Simulation summary

[r2SCAN+rVV10//rev-vdW-DF2] an adlayer of SiH on Si/Ti-terminated C54-TiSi2(131) (axes a < b < c), 1.11 nm² cell (remark: not checked against measurements; at best metastable in rev-vdW-DF2): E_form per adsorbate (mean, 10.9 nm⁻², reference states SiH4(g), H2(g)) = -0.49 eV
[rev-vdW-DF2] atomic P adlayer on Ni(111), 0.85 nm² cell (remark: not checked against measurements): E_form per adsorbate (mean, 16.5 nm⁻², reference states PH3(g), H2(g)) = -0.95 eV, E_form per adsorbate (mean, 18.9 nm⁻², reference states PH3(g), H2(g)) = -0.77 eV
[r2SCAN+rVV10//rev-vdW-DF2] C2H5-covered Al-terminated Al3Ta(110), 1.4 nm² cell (remark: not checked against measurements): E_form per adsorbate (mean, 0.7 nm⁻², reference states CH4(g), H2(g)) = 1.18 eV, E_form per adsorbate (mean, 2.2 nm⁻², reference states CH4(g), H2(g)) = 1.21 eV, E_form per adsorbate (mean, 2.9 nm⁻², reference states CH4(g), H2(g)) = 1.22 eV, E_form per adsorbate (mean, 4.3 nm⁻², reference states CH4(g), H2(g)) = 1.26 eV, E_form per adsorbate (mean, 5.0 nm⁻², reference states CH4(g), H2(g)) = 1.30 eV, E_form per adsorbate (mean, 5.7 nm⁻², reference states CH4(g), H2(g)) = 1.36 eV
[rev-vdW-DF2] Cl adlayer on the Si-terminated TaSi2(10-12) surface, 1.53 nm² cell (remark: not checked against measurements; the surface itself rearranges; at best metastable in rev-vdW-DF2; may be far too high, as forms that rebuild the surface were set aside): average formation energy per adsorbed species at 12.4 per square nanometre, relative to Cl2 in the gas phase = -1.59 eV
[rev-vdW-DF2] BH(ads) on Mo(111), 1.2 nm² cell: E_form per adsorbate (mean, 20.0 nm⁻², reference states BH3(g), H2(g)) = -1.80 eV, E_form per adsorbate (mean, 22.5 nm⁻², reference states BH3(g), H2(g)) = -1.68 eV
[rev-vdW-DF2] Me-amd/Ru(10-11) adlayer system, 1.59 nm² cell, Me-amd: N,N'-dimethylacetamidinate (remark: not checked against measurements): adlayer energy of formation normalized per adsorbate, 0.6 adsorbates per nm², reference gases CH4, NH3 and H2 = 1.97 eV, adlayer energy of formation normalized per adsorbate, 1.3 adsorbates per nm², reference gases CH4, NH3 and H2 = 2.07 eV, adlayer energy of formation normalized per adsorbate, 1.9 adsorbates per nm², reference gases CH4, NH3 and H2 = 2.16 eV, adlayer energy of formation normalized per adsorbate, 2.5 adsorbates per nm², reference gases CH4, NH3 and H2 = 2.22 eV, adlayer energy of formation normalized per adsorbate, 3.2 adsorbates per nm², reference gases CH4, NH3 and H2 = 2.61 eV, adlayer energy of formation normalized per adsorbate, 3.8 adsorbates per nm², reference gases CH4, NH3 and H2 = 2.90 eV
[optB88-vdW//rev-vdW-DF2] adlayer of Cp on Al-terminated γ-TiAl(110), 1.83 nm² cell (remark: not checked against measurements; the surface itself rearranges): E_form per adsorbate (mean, 4.9 nm⁻², reference states CH4(g), H2(g)) = 5.83 eV
[r2SCAN+rVV10//rev-vdW-DF2] an adlayer of atomic F on Co(0001), 0.85 nm² cell (remark: not checked against measurements): average formation energy per adsorbed species at 1.2 per square nanometre, relative to F2 in the gas phase = -3.48 eV, average formation energy per adsorbed species at 4.7 per square nanometre, relative to F2 in the gas phase = -3.70 eV, average formation energy per adsorbed species at 7.1 per square nanometre, relative to F2 in the gas phase = -3.65 eV, average formation energy per adsorbed species at 9.4 per square nanometre, relative to F2 in the gas phase = -3.58 eV, average formation energy per adsorbed species at 11.8 per square nanometre, relative to F2 in the gas phase = -3.52 eV, average formation energy per adsorbed species at 14.1 per square nanometre, relative to F2 in the gas phase = -3.49 eV
[optB88-vdW//rev-vdW-DF2] an adlayer of CHC on Si-terminated NiSi2(111), 1.15 nm² cell (remark: not checked against measurements): E_form per adsorbate (mean, 0.9 nm⁻², reference states CH4(g), H2(g)) = 3.68 eV
[rev-vdW-DF2] MeC(NMe)2 adsorbed on the Co/Si-terminated CoSi2(110) surface, 1.21 nm² cell, Me-amd: N,N'-dimethylacetamidinate (remark: not checked against measurements): adlayer energy of formation normalized per adsorbate, 0.8 adsorbates per nm², reference gases CH4, NH3 and H2 = 2.67 eV, adlayer energy of formation normalized per adsorbate, 1.6 adsorbates per nm², reference gases CH4, NH3 and H2 = 2.76 eV, adlayer energy of formation normalized per adsorbate, 2.5 adsorbates per nm², reference gases CH4, NH3 and H2 = 2.85 eV, adlayer energy of formation normalized per adsorbate, 3.3 adsorbates per nm², reference gases CH4, NH3 and H2 = 3.06 eV
[RPBE//rev-vdW-DF2] atomic Al adlayer on Rh(211), 1.07 nm² cell (remark: not checked against measurements; lies above a mixture of thinner and denser layers in rev-vdW-DF2): average formation energy per adsorbate with respect to solid Al, 9.4 adsorbates/nm² = -1.50 eV, average formation energy per adsorbate with respect to solid Al, 12.2 adsorbates/nm² = -1.31 eV, average formation energy per adsorbate with respect to solid Al, 13.1 adsorbates/nm² = -1.22 eV
[r2SCAN+rVV10//rev-vdW-DF2] Cl/NiAl(110) adlayer system with atomic Cl on the mixed Al/Ni termination, 0.94 nm² cell (remark: not checked against measurements): average formation energy per adsorbed species at 1.1 per square nanometre, relative to Cl2 in the gas phase = -2.14 eV, average formation energy per adsorbed species at 6.4 per square nanometre, relative to Cl2 in the gas phase = -2.22 eV, average formation energy per adsorbed species at 8.5 per square nanometre, relative to Cl2 in the gas phase = -2.25 eV, average formation energy per adsorbed species at 9.6 per square nanometre, relative to Cl2 in the gas phase = -2.13 eV, average formation energy per adsorbed species at 10.7 per square nanometre, relative to Cl2 in the gas phase = -1.95 eV, average formation energy per adsorbed species at 12.8 per square nanometre, relative to Cl2 in the gas phase = -1.55 eV
[optB88-vdW//rev-vdW-DF2] adlayer of NbCp on Si-terminated NbSi2(10-12), 1.53 nm² cell (remark: not checked against measurements; the surface itself rearranges): mean energy of formation per adsorbate from Nb(s), CH4(g) and H2(g) at 2.0 per nm² = 3.47 eV, mean energy of formation per adsorbate from Nb(s), CH4(g) and H2(g) at 2.6 per nm² = 3.55 eV, mean energy of formation per adsorbate from Nb(s), CH4(g) and H2(g) at 4.6 per nm² = 4.63 eV
[RPBE//rev-vdW-DF2] adlayer of dmap on Ni/Si-terminated NiSi(111), 1.54 nm² cell, dmap: 1-dimethylamino-2-propoxide (remark: not checked against measurements): mean formation energy per adsorbate at 0.6 per nm², referenced to CH4(g), H2O(g), NH3(g) and H2(g) = 5.03 eV, mean formation energy per adsorbate at 1.3 per nm², referenced to CH4(g), H2O(g), NH3(g) and H2(g) = 5.22 eV, mean formation energy per adsorbate at 1.9 per nm², referenced to CH4(g), H2O(g), NH3(g) and H2(g) = 5.33 eV, mean formation energy per adsorbate at 2.6 per nm², referenced to CH4(g), H2O(g), NH3(g) and H2(g) = 5.37 eV, mean formation energy per adsorbate at 3.9 per nm², referenced to CH4(g), H2O(g), NH3(g) and H2(g) = 5.81 eV
[optB88-vdW//rev-vdW-DF2] NH2 adlayer on the Si-terminated HfSi(210) surface (b < c < a), 1.07 nm² cell (remark: not checked against measurements): E_form per adsorbate (mean, 0.9 nm⁻², reference states NH3(g), H2(g)) = -0.89 eV, E_form per adsorbate (mean, 3.7 nm⁻², reference states NH3(g), H2(g)) = -0.88 eV, E_form per adsorbate (mean, 5.6 nm⁻², reference states NH3(g), H2(g)) = -0.84 eV, E_form per adsorbate (mean, 7.5 nm⁻², reference states NH3(g), H2(g)) = -0.77 eV, E_form per adsorbate (mean, 11.2 nm⁻², reference states NH3(g), H2(g)) = -0.51 eV, E_form per adsorbate (mean, 15.0 nm⁻², reference states NH3(g), H2(g)) = -0.15 eV
[rev-vdW-DF2] an adlayer of CH3O on Si-terminated hexagonal MoSi2(10-11), 1.07 nm² cell (remark: not checked against measurements; the surface itself rearranges; may be far too high, as forms that rebuild the surface were set aside): adlayer energy of formation normalized per adsorbate, 11.2 adsorbates per nm², reference gases CH4, H2O and H2 = 0.34 eV, adlayer energy of formation normalized per adsorbate, 12.2 adsorbates per nm², reference gases CH4, H2O and H2 = 0.46 eV, adlayer energy of formation normalized per adsorbate, 14.1 adsorbates per nm², reference gases CH4, H2O and H2 = 0.70 eV